{"compound": "bond scission in SiClN(CH3)2* to give N(CH3)2* and SiCl* on NiSi(010) with a mixed Ni–Si termination (axis convention b < a < c)", "method": "rev-vdW-DF2", "N-Si distance in the transition state (breaking bond) [Å]": 2.66, "magnitude of the transition state's imaginary frequency (rigid slab) [cm-1]": 144, "net Bader charge on the adsorbate in the transition state [e]": -0.52, "zero-point correction to the forward barrier [eV]": -0.05}
{"compound": "dissociation of adsorbed SiI2N(CH3)2 into adsorbed N(CH3)2 and SiI2 on the Si-terminated Mo5Si3(110) surface", "method": "rev-vdW-DF2", "N-Si distance in the transition state (breaking bond) [Å]": 2.81, "magnitude of the transition state's imaginary frequency (rigid slab) [cm-1]": 151, "net Bader charge on the adsorbate in the transition state [e]": -0.78, "zero-point correction to the forward barrier [eV]": -0.06}
{"compound": "decomposition of SiH3N(CH3)2* to N(CH3)2* + SiH3* on t-WSi2(112) with Si termination and a precoverage of 9.6 CO/nm²", "system": "slab area 1.24 × 10⁻¹⁴ cm² per cell", "method": "rev-vdW-DF2", "remark": "the layer has a lower arrangement that the search missed; the surface itself rearranges; counts from the reactant's rearranged layer; the top may be too high, as its layer is in a higher form than the reactant's; the search may have missed a lower arrangement of the layer; may include a further rebuilding of the surface; the layer is metastable", "N-Si distance in the transition state (breaking bond) [Å]": 2.17, "magnitude of the transition state's imaginary frequency (rigid slab) [cm-1]": 158, "net Bader charge on the adsorbate in the transition state [e]": -0.22, "zero-point correction to the forward barrier [eV]": 0.02}